## BaSrMgB<sub>2</sub>S<sub>6</sub> in Cm, No. 8
PBEsol results
remark: doubtful
hole mass (harmonic mean over directions): 0.653 m_e